Calculated properties

Within r2SCAN+rVV10, tetragonal MgSmN2S [P4/nmm] (remark: 4f moments left out) is found to have a net magnetic moment μ of 0.0 μB per atom.
Within r²SCAN, K2Mn3Te4 [Ibam] is found to have a net magnetic moment μ of 0.0 μB per atom.